{"compound": "HfO2", "space_group": "Pca21", "system": "C on O's site next to Ta on Hf's site, in its lowest form at each charge", "method": "DFT-r2SCAN", "remark": "not checked against measurements", "lowest eigenvalue of the elastic dipole tensor in charge state +3, with the Fermi level at the VBM (positive for lattice expansion) [eV]": -0.7, "middle principal elastic dipole moment at charge +3, Fermi level at VBM (sign convention: positive expands the crystal) [eV]": 7.6, "maximum principal elastic dipole, charge +3, EF − E_VBM = 0 (positive for expansion) [eV]": 11.0}
{"compound": "a-InGaZnO4 (6.9 OH/nm²)", "system": "band of the Hf-O stretch of O bonded to Hf and two Zn (mixed with the Zn-O stretch of O bonded to Hf and two Zn; skeletal bend at Zn bonded to four O; one mode per cell) at the reacting site after the step O-HfCl3* + H2O → O-HfCl2(OH)* + HCl (earlier: HfCl4 binds at O-H and loses Cl as HCl), computational cell 1.2 nm² in area", "method": "rev-vdW-DF2", "remark": "one small patch, and a learned potential made the glass; other bonds also changed, which the equation doesn't show; the product may have lower forms", "mean length of the bonds involved in the stretch [Å]": 1.969}